{"formula": "Ca3WO6 (tricalcium tungstate)", "sg": "R-3", "xc": "r2SCAN", "stiffness coefficient c11 [GPa]": 205, "stiffness coefficient c12 [GPa]": 74.7, "stiffness coefficient c13 [GPa]": 87.0, "stiffness coefficient c33 [GPa]": 163, "stiffness coefficient c44 [GPa]": 48.6, "stiffness coefficient c14 [GPa]": -0.1}
{"formula": "Y3Mg2Ni2", "sg": "Cmmm", "xc": "r2SCAN", "stiffness coefficient c44 [GPa]": 36.9, "stiffness coefficient c55 [GPa]": 43.6, "stiffness coefficient c66 [GPa]": 44.7}
{"formula": "C13H12AgN3S2", "sg": "P-1", "xc": "r2SCAN+rVV10", "stiffness coefficient c11 [GPa]": 23.5, "stiffness coefficient c12 [GPa]": 13.0, "stiffness coefficient c13 [GPa]": 9.6, "stiffness coefficient c22 [GPa]": 23.7, "stiffness coefficient c23 [GPa]": 8.9, "stiffness coefficient c33 [GPa]": 20.1}
{"formula": "Y2Ge3", "sg": "Immm", "xc": "r2SCAN", "stiffness coefficient c11 [GPa]": 133, "stiffness coefficient c12 [GPa]": 48.9, "stiffness coefficient c13 [GPa]": 54.5, "stiffness coefficient c22 [GPa]": 123, "stiffness coefficient c23 [GPa]": 40.7, "stiffness coefficient c33 [GPa]": 185}
{"formula": "Pd8Sb", "sg": "I4/mmm", "xc": "r2SCAN", "stiffness coefficient c11 [GPa]": 266, "stiffness coefficient c12 [GPa]": 106, "stiffness coefficient c13 [GPa]": 162, "stiffness coefficient c33 [GPa]": 199, "stiffness coefficient c44 [GPa]": 61.7, "stiffness coefficient c66 [GPa]": 8.9}
{"formula": "SrCr2O4", "sg": "P21/m", "xc": "r2SCAN+U", "stiffness coefficient c44 [GPa]": 49.5, "stiffness coefficient c55 [GPa]": 61.4, "stiffness coefficient c66 [GPa]": 79.0, "stiffness coefficient c15 [GPa]": -0.3, "stiffness coefficient c25 [GPa]": -0.4, "stiffness coefficient c35 [GPa]": -0.1}
{"formula": "Ca2CuZn7", "sg": "P-4m2", "xc": "r2SCAN", "stiffness coefficient c11 [GPa]": 64.6, "stiffness coefficient c12 [GPa]": 57.5, "stiffness coefficient c13 [GPa]": 65.4, "stiffness coefficient c33 [GPa]": 79.3, "stiffness coefficient c44 [GPa]": 22.6, "stiffness coefficient c66 [GPa]": 27.6}
{"formula": "CuPtS4", "sg": "C2/c", "xc": "r2SCAN+rVV10", "stiffness coefficient c11 [GPa]": 152, "stiffness coefficient c12 [GPa]": 33.4, "stiffness coefficient c13 [GPa]": 18.2, "stiffness coefficient c22 [GPa]": 12.7, "stiffness coefficient c23 [GPa]": 10.3, "stiffness coefficient c33 [GPa]": 176}